Simulation summary

We ran a learned potential, in random cells that it relaxed and DFT didn't on FeMn₃ (space group Pmmm) and found that its ordering energy by a learned potential, in cells that it relaxed and DFT didn't is 26 meV per atom.

We ran a learned potential, in random cells that it relaxed and DFT didn't on N₃Sc₂Zr (space group Immm) (pair: Sc Zr) and found that its ordering energy by a learned potential, in cells that it relaxed and DFT didn't is 2 meV per atom.

When WPd3 (space group I4/mmm) (pair: Pd W) is calculated with a learned potential, in random cells that it relaxed and DFT didn't, the ordering energy by a learned potential, in cells that it relaxed and DFT didn't is 17 meV per atom.

We ran a learned potential, in random cells that it relaxed and DFT didn't on CrIr₃ (space group Pm3̄m) and found that its ordering energy by a learned potential, in cells that it relaxed and DFT didn't is 97 meV per atom.